| compound | symmetry | case | functional | theoretical lowest direct bandgap [eV] |
|---|---|---|---|---|
| zinc metasilicate (ZnSiO3) | No. 155 | uniaxial [11-20] strain of +4.5% | DFT-LDA | 3.429 |